Ba2Al4Si3Sn (P-4m2, #115) by DFT (PBEsol) → lowest optical phonon at the zone centre (negative if imaginary) 56.96 cm⁻¹, resistivity from phonons at 300 K (in the basal plane) 15.28 μΩ cm, resistivity from phonons at 300 K (along c) 180.2 μΩ cm, electron-phonon coupling constant λ 0.525, electrons' mean free path at 300 K 6.920 nm
TiBa2OS3 (Immm, #71) by MACE-MPA-0 (machine-learned potential) → shear modulus (Hill average) 30.97 GPa, Young's modulus (Hill average) 79.24 GPa, Poisson's ratio (Hill average) 0.279, longitudinal speed of sound in a polycrystal 4.765 km/s, transverse speed of sound in a polycrystal 2.636 km/s, elastic Debye temperature 306.8 K
Ag2SrBaS2Se (Cm, #8), under an applied pressure of 3 GPa by DFT (PBEsol) (remark: doubtful) → mean electronic relative permittivity 7.772, long-wavelength refractive index (mean over directions) 2.788
Pb2BaS3 (P-3m1, #164) by DFT (PBEsol) → shear modulus (Hill average) 28.85 GPa, Young's modulus (Hill average) 73.69 GPa, elastic constant C11 90.64 GPa, elastic constant C12 29.80 GPa, elastic constant C13 43.87 GPa
NbAl2Mn3 (P4/mmm) by LDA (VWN) → theoretical band gap 0.0 eV
ZnSrBa2 (P4/mmm, #123) by DFT (PBEsol) → formation energy -0.1 eV/atom
SnAg2Se3 (Imm2, #44) by DFT-LDA → volume 26 Å³/atom
YIn3Sb2S6 (Cm, #8) by DFT (PBEsol) → theoretical band gap 0.7 eV
Y2N (R-3m, #166) by r2SCAN meta-GGA → density of states within about 0.2 eV of the Fermi level 0.651 states/eV per atom, mean Fermi velocity 3.469 10⁵ m/s, Drude plasma energy (mean over directions) 3.432 eV, Drude plasma energy (in the basal plane) 3.935 eV, Drude plasma energy (along c) 2.088 eV, resistivity times mean free path, ρλ (mean over directions) 16.27 10⁻¹⁶ Ω m²
Zn2HgMg2Se5 (I-4m2, #119) by r²SCAN+D4+SOC → hole mass (harmonic mean over directions) 0.391 m_e
Fe2Y2CSi2 (C2/m, #12), under an applied pressure of 6 GPa by HSE06 hybrid DFT (remark: without LO-TO splitting) → highest zone-center phonon frequency 875 cm-1
Ga2In2N3As (Pm, #6) by HSE06 hybrid DFT → theoretical band gap 0.0 eV
NbPbP2O8 (C2/m, #12) by HISS (remark: doubtful: a missing or small moment may come from starting with too little spin, or none) → theoretical band gap 0.0 eV
YHSSe (P21/m) by DFT-LDA → formation energy -1.4 eV/atom
Zn2Mg3S3Se2 (R3m, #160), -2.25% [1-100] uniaxial strain, lateral dimensions fixed by r2SCAN meta-GGA → theoretical smallest direct gap 2.639 eV
NbAgRb2O4 (I-4, #82) by HSE06 hybrid DFT → highest zone-centre vibration of the computed cell 827.1 cm⁻¹